Computed values

DFT-HSE06 run on Ti3Ga (Pm-3n), neutral Ti-on-Ga antisite, 32-atom cell finished: DOS within ~0.4 eV of EF = 0.844 states/eV per atom